MoCl<sub>5</sub> on a (2×1)-O overlayer at threefold hollows on W(110), θ_O = 1/2 ML, adsorbed as the whole molecule, 0.88 per square nanometre
functional: r²SCAN+rVV10
remark: at best metastable, as a reacted form is lower in r2SCAN+rVV10
shortest bond length between an Cl atom of the adsorbate and an W atom of the surface: 2.52 Å
maximum adsorption-induced Mo–Cl bond length change: 0.364 Å

Si(nPr)Cl3 adsorbed on bare monoclinic WO3(001), adsorbed as the whole molecule, 0.92 per square nanometre
functional: r²SCAN+rVV10
remark: at best metastable, as a reacted form is lower in r2SCAN+rVV10
shortest bond length between an Cl atom of the adsorbate and an W atom of the surface: 3.04 Å
maximum adsorption-induced Si–Cl bond length change: 0.042 Å

atomic Cl adsorbed on bare WC(0001), ending in W, coverage 1.14 per nm²
functional: rev-vdW-DF2
shortest bond length between an Cl atom of the adsorbate and an W atom of the surface: 2.50 Å